{"formula": "monoclinic Cs4PdNiSb4", "sg": "No. 12", "xc": "HSEsol", "theoretical minimum direct band gap [eV]": 1.382}
{"formula": "ZrNiSi2", "sg": "Pmn21", "xc": "PBE", "min. optical phonon freq. at Γ (imag. as negative) [cm⁻¹]": 96.00}
{"formula": "tetragonal SnCO4(1 0 0) slab", "sg": "No. 82", "case": "9.7 Å thick", "xc": "PBE+D3", "EA [eV]": 6.4}
{"formula": "IrPdGe", "sg": "P4/nmm", "case": "(100) surface, 9.6 Å film", "xc": "RPBE", "remark": "doubtful: it includes the strain energy of another functional's geometry", "γ_surf [J/m2]": 1.3}
{"formula": "rhombohedral LiScS2", "sg": "No. 166", "case": "O-on-S substitution, 1 out of 26", "xc": "AM05", "remark": "doubtful: it includes the strain energy of another functional's geometry", "substitutional energy [eV]": -2.0}
{"formula": "tetragonal HfZrSn2O8", "sg": "No. 82", "xc": "MACE-MPA-0 (machine-learned potential)", "remark": "doubtful: the cell and its end members may not have kept one structure", "enthalpy of mixing ΔH_mix from the I-42m end members Hf3ZrO8 and ZrSn3O8 [meV per atom]": -13.83}
{"formula": "rhombohedral Sb2SeTe2", "sg": "No. 160", "case": "isolated sheet, 2-layer", "xc": "r²SCAN+rVV10", "remark": "doubtful", "EA [eV]": 4.0}
{"formula": "hexagonal TaMoS4", "sg": "No. 187", "case": "Nb-on-Ta substitution, 1 out of 4", "xc": "PBE+D3(BJ)", "lattice parameter a [Å]": 3.226, "c lattice constant [Å]": 11.99, "mean dopant–neighbour distance over the 6 closest atoms [Å]": 2.453, "change in average atomic volume [%]": -0.158}